Simulation summary

[r²SCAN] RuInSn2 (Cmcm): density of electronic states at εF = 0.44 per eV per atom
[r²SCAN] InLa5 (Cmmm, #65): real permittivity ε′ at 633 nm = -17, imaginary dielectric function ε2(633 nm) = 22
[r²SCAN] Mn5Rh6Al (Immm): net magnetic moment μ = 0.00 μ_B/atom
[r²SCAN+rVV10 shifted to the HSE06 gap] C11H17N3O4S (P-1, #2): static refractive index n(0) = 1.82, electronic dielectric constant = 3.30, n at 589 nm = 1.91, Δn (long-wavelength limit) = 0.526, Δn at 589 nm = 0.699, absorption threshold for vertical transitions at α = 1 μm⁻¹ = 3.45 eV